First-principles data

| formula | space group | system | theory | remark | result |
|---|---|---|---|---|---|
| bare Ir(111) | - | P atom (bonded to 3 H, and to Ir of the surface) of intact adsorbed PH3, coverage 0.98 per nm² | r2SCAN on r2SCAN+rVV10 geometries | at best metastable, as a reacted form is lower | Bader charge of P (ground state) 1.76 e; Bader charge of P (with the core hole, counting its charge) 0.34 e; adsorbate's gain of Bader electrons with the core hole (which overstates the charge transfer) 0.80 |
| monoclinic gallium oxide | - | nitrogen at the oxygen position, charge -1, on the O site with 4 Ga at 1.87 to 2.07 Å, atom: O with 4 Ga at 1.84 to 2.15 Å, 2.7 Å from the defect | r2SCAN | - | Bader charge of O (ground state) -1.32 e; change in the Bader charge of O (from the perfect crystal) -0.01 e |
| an extra Na atom in amorphous Si4O5N2 | - | mean over cells' lowest sites | PBEsol on r2SCAN geometries | not checked against measurements; a learned potential made the glass; charge or spin leaves the guest in some cells | transition level above valence band (+1/0) 2.76 eV |
| clean Si(001)-(2×1) with a top layer of Ge | - | reaction In (adatom) + Ge (top layer) → In (top layer) + Ge (adatom) (an adatom's exchange into the top layer), A = 2.36 nm² per surface cell | transition-state theory on rev-vdW-DF2//r2SCAN+rVV10 | not checked against measurements; its electronic state is in doubt | log10 of the rate constant of crossing the barrier in s⁻¹ (400 °C) 2.3; log10 of the rate constant of crossing the barrier in s⁻¹ (600 °C) 4.7; log10 of the rate constant of crossing the barrier in s⁻¹ (800 °C) 6.2; log10 of the rate constant of crossing the barrier in s⁻¹ (1000 °C) 7.2 |
| oxygen vacancy near the a-Al₂O₃/a-In₃GaZn₂O₈ interface | - | 2.0 Å from interface 1 in a-Al₂O₃, coordinated by 2 Al and 1 In | TASK | one site in one model; a nearby site is lower; a lower state of another sort isn't counted; includes a wider rearrangement of the stack; not converged with the cell's size; a lower structure may be missing; the same calculation in HSE06 missed its lab check | effective correlation energy U (charge +1) -0.52 eV |
| splitting of chemisorbed CH₃ into adsorbed CH₂ and a hydrogen adatom on Si-terminated NbSi₂(101̄2) | - | - | r2SCAN+rVV10//rev-vdW-DF2 | the same calculation in rev-vdW-DF2 missed its lab check; the barrier may be too low, as DFT didn't follow the whole path | activation barrier from the adsorbed reactant 0.94 eV |
| the aqueous cleavage of the Si-Si bond of Si(OH)-Si across the dimer of a nine-atom cage cut from Si(100) and capped with H (a cluster model of silicon) by HF | - | 3 further explicit waters, etchant at 1 mol/L, associative path | PBE0-D3(BJ)/SMD//B3LYP-D4 | this method missed its lab check | Gibbs energy barrier at 25 °C (largest rise from the reactants or any minimum reached first) 62.8 kJ/mol; log10 of the Eyring rate per bond in s⁻¹ (25 °C, 1 mol/L of etchant) 1.8 |
| hydrogen interstitial (H_i) in amorphous In-Zn oxide with In:Zn = 1:5 | - | EF = E_CBM, μ = ½E(H₂) | r2SCAN | a learned potential made the glass; the activation energy is too high, to judge by measurements | standard deviation over samples of the lowest formation energy plus long-range migration barrier (charge +1) 0.08 eV |
| indium zinc oxide (amorphous, 1 In per 3 Zn) | - | O atom (bonded to 2 In and 2 Zn at 1.99 to 2.18 Å) (the higher in coupling of 2 such), pristine, quenched model 3 | r2SCAN with semicore states | such values missed their lab check; a learned potential made the glass | quadrupole coupling C_Q of ¹⁷O 1.54 MHz |
| reaction C6H6* → cyclo[CCHCHCHCHCH]* + H* on N/Ti-terminated TiN(100) | - | - | harmonic transition-state theory on RPBE//rev-vdW-DF2 | - | log10 of the backward rate constant in s⁻¹ (300 °C, per site at unit coverages) 7.5; log10 of the reaction probability per collision from the gas (300 °C) -16.8 |
| gaseous HfEt⁻ | - | triplet, anion of: ethylhafnium | ωB97X-D3(BJ) | more diffuse functions might bind the anion more; the ion is at best metastable | zero-point energy 1.668 eV; lowest harmonic wavenumber 86 cm-1; highest harmonic wavenumber 3082 cm-1 |
| amorphous InGaZnO4 of low density (5.24 g/cm³) | - | O atom (bonded to 2 In and 1 Ga; 2.86 Å from the defect) at an O vacancy holding two H (charge 0; as two H on metals; the missing O was bonded to 2 Ga and 1 Zn; nearest metals Ga at 1.9 Å, Zn at 2.1 Å, Ga at 2.2 Å, In at 3.4 Å and Ga at 3.7 Å) | LAK on r2SCAN geometries | such values missed their lab check; a learned potential made the glass | quadrupole coupling C_Q of ¹⁷O 4.37 MHz |
| Nb5Ga3 | I4/mcm | r2SCAN structure | r2SCAN + SOC | - | ballistic conductance per area (across the (001) plane) 0.431 ×10¹⁵ S/m²; ballistic conductance per area (across the (100) plane) 0.248 ×10¹⁵ S/m²; ballistic conductance per area (across the (110) plane) 0.250 ×10¹⁵ S/m²; ballistic conductance per area (across the (101) plane) 0.417 ×10¹⁵ S/m²; ballistic conductance per area (across the (111) plane) 0.402 ×10¹⁵ S/m² |
| In-Ga-Zn oxide (amorphous, 2:1:2 metal atomic ratio) | - | In atom (neighbours O at 2.05, 2.19, 2.21, 2.31 and 2.49 Å; H at 1.84 Å; nearest metal In at 2.94 Å; 1.84 Å from the defect) at an O vacancy holding one H (charge -1; as H on metal; the missing O was bonded to 2 In and 2 Zn; nearest metals In at 2.2 Å, In at 2.2 Å, Zn at 2.5 Å, Zn at 2.9 Å and Zn at 3.0 Å) | LAK ΔSCF on r2SCAN geometries | not checked against measurements; a learned potential made the glass; it may ionize in a larger cell; metals trap two of the electrons, and in HSE06 such forms are almost never as stable as charge +1; includes a lasting rearrangement of the glass; without the cell's charged background, about 0.2 eV higher per unit of positive charge | core-level In 3d binding-energy shift (relative to its element's mean in the defect-free film) -0.22 eV |
| adsorbed SiH₂Cl₂ on a fluorinated wz-ZnO (101̄0) surface carrying 11.9 F atoms per nm² | - | associative (non-dissociative) adsorption at 0.75 nm⁻² | r2SCAN+rVV10 | the surface is metastable, as it has a lower form; at best metastable, as a reacted form is lower in r2SCAN+rVV10 | shortest nonbonded distance from adsorbate Cl to surface Zn 3.16 Å; largest change in Si-Cl bond length on adsorption 0.019 Å; largest change in Si-H bond length on adsorption -0.004 Å |
| H-Si(100) surface (2×1, 1 H on each dimer atom) | - | etch step (*Si)2(*SiH)Si(NH2) + H2O(g) → (*Si)2Si(NH2)(OH) + *SiH2 (H2O breaking the Si-Si dimer bond), simulation cell of 1.18 nm² | r2SCAN+rVV10 | - | zero-point correction to the activation barrier (from the adsorbed state) -0.04 eV; zero-point correction to the transition-state energy (relative to the separated reactants) 0.06 eV; zero-point correction to the adsorption energy before reaction 0.1 eV; zero-point correction to the reaction energy (from the separated reactants to the product) 0.02 eV |